Calculated properties

crystal, symmetry, expt., method, shear modulus [GPa], Young's modulus [GPa]
hexagonal Zr5AgSb3, "P63/mcm, #193", -, r2SCAN, 65, 166
tetragonal V5SiC2, "I4/mcm, #140", -, PBEsol, 186, 451
orthorhombic Zr3CTe, "Cmcm, #63", -, r2SCAN, 72, 182
triclinic CrRh7Se36Cl24, "P1, #1", -, r2SCAN+rVV10, 9, 23
epsilon-FeSi-type NiSi, -, NiSi (Pnma): Young's modulus 132 GPa (average for polycrystalline thin film), r2SCAN, 46, 128
hexagonal Hf2NiAl3, "P63/mmc, #194", -, r2SCAN, 98, 236
Ho6Cu2Al, Immm, -, r2SCAN, 28, 73
tetragonal RbInTe2, "I4/mcm, #140", -, r2SCAN+rVV10, 13, 33
orthorhombic BiCuPdS3, "P212121, #19", -, r2SCAN+rVV10, 23, 63
BiAsO4, I41/a, -, r2SCAN, 43, 117
orthorhombic Os5Pt, "Cmmm, #65", -, r2SCAN, 242, 603
triclinic YCr8Ti7F48, "P-1, #2", -, r2SCAN+U, 30, 67